compound, system, method, remark, ΔEB(C 1s) relative to C bound to 2 O in CO₂(g) [eV]
bare α-Al₂O₃ (0001) substrate, "C atom (bonded to 2 O, and to O of the surface) of intact adsorbed CO2, at a coverage of 0.73/nm²", HSE06 ΔSCF on r2SCAN+rVV10 geometries, "not checked against measurements; less sure, as electrons probably drifted into a level that the hole pulls down", -1.77